Calculated properties

Ba2H2BrCl3 in Pm by r²SCAN => average volume per atom 26.0 A^3/atom
InRh4Mg5 in P4/mmm, neutral Mg-site vacancy (V_Mg) (site 1 of 3), 40-atom cell, μi = μi(pure element) by GGA-PBEsol => formation energy E_f 3.60 eV